Computed values

Formula & Symmetry & Functional & Result \\
\hline
Al4AuNi & P4/mmm & r²SCAN & mean Ni Bader volume 30.4 Å3; mean Au Bader volume 35.8 Å3; mean Al Bader volume 8.2 Å3 \\
Ga2MnV & P4/mmm & r²SCAN & mean V Bader volume 11.6 Å3; mean Mn Bader volume 12.9 Å3; mean Ga Bader volume 16.0 Å3 \\
Bi3Ca4F2Sr2 & I4/mmm & r²SCAN+rVV10 & mean Sr Bader volume 22.2 Å3; mean Ca Bader volume 14.8 Å3; mean Bi Bader volume 57.1 Å3; mean F Bader volume 15.6 Å3 \\
B2Ir2LaN & I4/mmm & r²SCAN & mean La Bader volume 18.2 Å3; mean Ir Bader volume 17.8 Å3; mean B Bader volume 5.0 Å3; mean N Bader volume 12.9 Å3 \\
Na3VO2(HIO6)·5H2O & P-1 & r²SCAN+rVV10 & mean Na Bader volume 8.4 Å3; mean V Bader volume 6.8 Å3; mean H Bader volume 1.8 Å3; mean I Bader volume 8.6 Å3; mean O Bader volume 16.7 Å3 \\
CaRu2Ta & P4/mmm & r²SCAN & mean Ca Bader volume 12.5 Å3; mean Ta Bader volume 13.3 Å3; mean Ru Bader volume 22.1 Å3 \\
Ca2Cs3PaS6 & C2/m & r²SCAN+rVV10 & mean Cs Bader volume 35.7 Å3; mean Ca Bader volume 13.7 Å3; mean Pa Bader volume 18.8 Å3; mean S Bader volume 33.2 Å3 \\
CsRbS4W & P2_1/m & r²SCAN+rVV10 & mean Cs Bader volume 37.7 Å3; mean Rb Bader volume 27.1 Å3; mean W Bader volume 15.2 Å3; mean S Bader volume 35.1 Å3 \\
Na2O6RhTe & R3 & r²SCAN & mean Na Bader volume 8.3 Å3; mean Rh Bader volume 11.2 Å3; mean Te Bader volume 8.9 Å3; mean O Bader volume 14.8 Å3 \\
NbPtTa2 & P4_2/mmc & r²SCAN & mean Ta Bader volume 15.6 Å3; mean Nb Bader volume 14.9 Å3; mean Pt Bader volume 22.9 Å3 \\
Ce2OsPt3Si4 & P-4m2 & r²SCAN & mean Ce Bader volume 18.9 Å3; mean Os Bader volume 21.4 Å3; mean Pt Bader volume 23.2 Å3; mean Si Bader volume 11.6 Å3 \\
Ba3InS6Sm & R-3c & r²SCAN+rVV10 & mean Ba Bader volume 26.4 Å3; mean Sm Bader volume 18.7 Å3; mean In Bader volume 14.6 Å3; mean S Bader volume 30.4 Å3 \\